At the DFT (r2SCAN) level, Y$_{2}$CoPtAl$_{4}$ [Amm2] shows a N(E$_{F}$) with SOC of 0.58 per eV per atom and a cohesive energy E$_{c}$ including the spin-orbit interaction of 4.81 eV/atom.